First-principles data

parallel bilayer of boron phosphide on MoS2 midway between AbA Bc and AbA Ca stacking, stacking written from the bottom layer up, anion sites capitalized, lattice mismatch fully accommodated by strain / rev-vdW-DF2 in Quantum ESPRESSO on VASP's geometries (remark: not checked against measurements; sensitive to the choice of valence shells) / energy relative to AbA Bc stacking 26.69 meV per unit cell
a parallel bilayer of boron phosphide on WS2 midway between AbA Bc and AbA Ca stacking, sites lettered from the bottom, anions in capitals, strained to a common lattice / LDA (remark: not checked against measurements) / energy relative to AbA Bc stacking 30.27 meV per unit cell / interlayer separation measured between the facing planes of atoms 3.406 angstrom / change in electrostatic potential from the bottom vacuum to the top vacuum 170.9 mV